According to LAK on r2SCAN geometries, an O atom (bonded to 1 In and 3 Zn; 3.09 Å from the defect) at an O vacancy (charge 0; the missing O was bonded to 1 Ga and 2 Zn; nearest metals Ga at 1.5 Å, Zn at 1.7 Å, Zn at 2.8 Å, In at 3.1 Å and Ga at 3.6 Å) in a-InGaZnO$_4$ (low density, 4.75 g/cc) (remark: such values missed their lab check; a learned potential made the glass) has a ¹⁷O quadrupole coupling constant (C_Q) of -1.99 MHz.